DFT results

Calculations on RbOH (space group Cmc21, No. 36) with r2SCAN+rVV10 yield a r²SCAN percentage of the remaining modes' thermal expansion offset at room temperature by modes that stiffen with increasing volume of 0.0 %.
Calculations on BaSiF6 (space group R-3m, No. 166) with r²SCAN yield a r²SCAN percentage of the remaining modes' thermal expansion offset at room temperature by modes that stiffen with increasing volume of 1 %.